At the HSE06 level, a complex of substitutional tantalum on the hafnium site and the nitrogen interstitial in m-hafnium oxide (charge +1, spin 1/2, about C1 symmetry, nucleus: O with 1 Ta at 2.00 Å and 2 Hf at 2.09 to 2.14 Å, 2.93 Å from the atom with the most spin) (remark: this charge is never the stable one) shows a principal ¹⁷O hyperfine value (smallest in size) of -1.19 MHz, a principal ¹⁷O hyperfine value (middle in size) of -1.86 MHz, a principal ¹⁷O hyperfine value (largest in size) of -10.4 MHz and a core-polarization part of the isotropic ¹⁷O hyperfine coupling of 2.02 MHz.

According to HSE06, C on O's site next to Li on Ga's site in β-Ga2O3 [C2/m] (charge +1, spin 1/2, on the Ga site with 6 O at a mean 2.00 Å and the O site with 4 Ga at a mean 2.01 Å, about Cs symmetry, nucleus: O with 4 Ga at 1.85 to 2.09 Å, 3.87 Å from the atom with the most spin, mean of 2 alike) (remark: this charge is never the stable one) has a principal ¹⁷O hyperfine value (smallest in size) of -3.33 MHz, a principal ¹⁷O hyperfine value (middle in size) of -3.49 MHz, a principal ¹⁷O hyperfine value (largest in size) of -6.34 MHz and a core-polarization part of the isotropic ¹⁷O hyperfine coupling of 0.65 MHz.

At the HSE06 level, a complex of substitutional tantalum on the zirconium site and the oxygen self-interstitial in monoclinic zirconia (charge 0, spin 1/2, about C1 symmetry, nucleus: O with 3 Zr at 2.04 to 2.18 Å, 2.56 Å from the atom with the most spin) (remark: this charge is never the stable one) shows a principal ¹⁷O hyperfine value (smallest in size) of -2.12 MHz, a principal ¹⁷O hyperfine value (middle in size) of -2.18 MHz, a principal ¹⁷O hyperfine value (largest in size) of -17.4 MHz and a core-polarization part of the isotropic ¹⁷O hyperfine coupling of 4.03 MHz.

According to HSE06, a complex of substitutional germanium on the yttrium site and an oxygen monovacancy in cubic yttrium oxide [Ia-3, No. 206] (charge -2, spin 1/2, on the Y site with 6 O at a mean 2.28 Å, about C1 symmetry, nucleus: O with 3 Y at 2.15 to 2.23 Å, 3.29 Å from the atom with the most spin) has a principal ¹⁷O hyperfine value (smallest in size) of -12.2 MHz, a principal ¹⁷O hyperfine value (middle in size) of -12.3 MHz, a principal ¹⁷O hyperfine value (largest in size) of -24.2 MHz and a core-polarization part of the isotropic ¹⁷O hyperfine coupling of 3.09 MHz.

According to HSE06, Mg on Ti's site next to a vacancy of O in rutile TiO2 [P42/mnm] (charge -1, spin 1/2, about C1 symmetry, nucleus: O with 3 Ti at 1.88 to 2.04 Å, 2.04 Å from the atom with the most spin, mean of 2 alike) has a principal ¹⁷O hyperfine value (smallest in size) of 0.50 MHz, a principal ¹⁷O hyperfine value (middle in size) of 7.24 MHz, a principal ¹⁷O hyperfine value (largest in size) of 8.02 MHz and a core-polarization part of the isotropic ¹⁷O hyperfine coupling of -0.80 MHz.

At the HSE06 level, a complex of substitutional zirconium on the silicon site and the potassium interstitial in quartz (silica) [P3221, No. 154] (charge 0, spin 1/2, about C1 symmetry, nucleus: O with 2 Si at 1.62 Å, 3.31 Å from the atom with the most spin) (remark: this charge is never the stable one) shows a principal ¹⁷O hyperfine value (smallest in size) of -15.1 MHz, a principal ¹⁷O hyperfine value (middle in size) of -15.2 MHz, a principal ¹⁷O hyperfine value (largest in size) of -17.5 MHz and a core-polarization part of the isotropic ¹⁷O hyperfine coupling of 0.15 MHz.

According to HSE06, a complex of substitutional aluminum on the silicon site and substitutional phosphorus on the silicon site in hafnium silicate [I41/amd, No. 141] (charge +1, spin 1/2, about Cs symmetry, nucleus: O with 1 Al at 1.81 Å and 2 Hf at 2.20 to 2.33 Å, with the most spin) has a principal ¹⁷O hyperfine value (smallest in size) of 76.5 MHz, a principal ¹⁷O hyperfine value (middle in size) of 78.5 MHz, a principal ¹⁷O hyperfine value (largest in size) of -299 MHz and a core-polarization part of the isotropic ¹⁷O hyperfine coupling of 106 MHz.

At the HSE06 level, Mg on Hf's site next to N on O's site in HfZrO4 [Pc] (polar orthorhombic phase, Hf and Zr in alternate (001) planes, charge +2, spin 1/2, on the O site with 2 Hf and 1 Zr at a mean 2.11 Å, about C1 symmetry, nucleus: O with 2 Hf at 2.10 to 2.36 Å and 2 Zr at 2.22 Å, 3.64 Å from the atom with the most spin) shows a principal ¹⁷O hyperfine value (smallest in size) of -1.31 MHz, a principal ¹⁷O hyperfine value (middle in size) of -1.36 MHz, a principal ¹⁷O hyperfine value (largest in size) of -5.13 MHz and a core-polarization part of the isotropic ¹⁷O hyperfine coupling of 0.87 MHz.